Simulation summary

| Compound | Space group | Case | Functional | Remark | Result | observed |
|---|---|---|---|---|---|---|
| ordered Sn0.25Si0.25Ge0.5 | Pmn2_1, no. 31 | neutral Ge antisite on the Si site, supercell of 32 atoms | DFT-r2SCAN | - | average nearest-neighbor outward relaxation at the defect site 0.044 Å; largest displacement magnitude among host-lattice atoms 0.045 Å | - |
| 10H-lead diiodide | - | sheet, 1L nanosheet | PBE+D3 | doubtful: it includes the strain energy of another functional's geometry | formation energy -0.91 eV/atom | - |
| K2AgBi | Cmcm, no. 63 | - | DFT-PBE | - | incompressibility 16 GPa | - |
| CoCu | P-6m2, no. 187 | (11-20)-oriented surface, t_film = 4.9 Å | DFT-PBE | - | E_vac − EF 3.80 eV | - |
| TaSSe | P63mc | sheet, 4 layers | optB86b-vdW | doubtful | E_vac − EF 5.67 eV | - |
| β-Ga2O3 | C2/m | (100) surface, 17.9 Å film | PBE0@PBE | - | calculated band gap 4.73 eV | bulk Ga2O3 (β, C2/m): optical gap 4.7 eV (single crystal, (100) face, UV transmission) |
| rutile germanium oxide | - | (1 0 0)-oriented surface, t_film = 11.1 Å | HSE06@PBE | - | calculated Eg^dir 3.816 eV | bulk GeO2 (rutile, P42/mnm): band gap 4.68 eV |
| BeFeNi2 | P4/mmm, no. 123 | (1 1 0)-oriented surface, t_film = 5.4 Å | SevenNet-0 (machine-learned potential) | - | γ_surf 2.09 J/m^2 | - |
| double perovskite LiSr2ReO6 | I4/m, no. 87 | - | DFT-PBEsol | - | average high-frequency dielectric constant 4.949 | - |
| ordered CaSn0.5Ge0.5 | - | (010) film, ~9 Å thick, indexed on the ordered crystal's axes | DFT-r2SCAN | - | density of states N(E) averaged over approximately EF ± 0.2 eV 0.572 states/eV per atom | - |
| L11 silver antimony ditelluride | - | (11-20)-oriented surface, t_film = 8.7 Å | DFT-PBE | - | average nearest-neighbor distance 2.786 Å; z_max − z_min of the slab's atomic positions 7.118 Å; shortest interatomic distance d_min 2.717 Å | - |
| Mo2WC3 | R32, no. 155 | - | PET-MAD-S 1.6 (machine-learned potential) | - | incompressibility 285 GPa | - |
| MgCd2Te3 | P3m1, no. 156 | (11-20)-oriented surface, t_film = 9.3 Å | DFT-PBE | - | E_vac − E_VBM 5.48 eV | - |
| TiNbRu4Al2 | R-3m, no. 166 | (10-10)-oriented surface, t_film = 5.0 Å | DFT-r2SCAN | - | density of states N(E) averaged over approximately EF ± 0.2 eV 0.691 states/eV per atom | - |
| TiVC2 | P4/mmm, no. 123 | Mn incorporated on the Ti sublattice, 1/8 substitution | DFT-r2SCAN | doubtful: it includes the strain energy of another functional's geometry | substitution energy 2.49 eV | - |
| HfNbO4 | P-4m2, no. 115 | - | MACE-MPA-0 (machine-learned potential) | - | mean atomic volume 11.1 Å³ per atom | - |
| ordered PtGe0.5Si0.5 | Pmn2_1, no. 31 | - | DFT-PBE | doubtful: it includes the strain energy of another functional's geometry | formation energy -0.52 eV/atom | - |
| B1 zirconium mononitride | - | (1 1 0)-oriented surface, t_film = 11.4 Å | DFT-PBEsol | - | density of states N(E) averaged over approximately EF ± 0.2 eV 0.388 states/eV per atom | - |
| TiSnS2Se2 | Cm, no. 8 | sheet, number of layers: 3 | DFT-PBE | - | DOS(EF) 0.201 states/eV per atom | - |
| Ge2SnN4 | R3m, no. 160 | - | DFT-PBE | - | formation energy 0.21 eV/atom | - |
| VTaC2 | R-3m, no. 166 | (10-10)-oriented surface, t_film = 4.4 Å | DFT-PBE | - | E_vac − EF 4.46 eV | - |
| ordered Si0.5Sn0.5 | P3m1, no. 156 | P incorporated on the Si sublattice (next to 4 Si), 1/12 substitution | PET-OMAD-S (machine-learned potential) | - | substitution energy 0.25 eV | - |
| ordered Mg0.5Zn0.5Se | P6_3mc, no. 186 | (10-10)-oriented surface, t_film = 7.2 Å | DFT-PBE | - | E_vac − E_VBM 5.93 eV | - |
| ordered Zr0.5Ti0.5Ge | Amm2, no. 38 | (0 1 0)-oriented surface, t_film = 3.9 Å | DFT-PBEsol | - | density of states N(E) averaged over approximately EF ± 0.2 eV 1.228 states/eV per atom | - |